Computed values

* PtV3Hf2 in R-3m, No. 166, v_Pt× center, 24-atom cell, μi = μi(pure element): r2SCAN defect formation energy 5.85 eV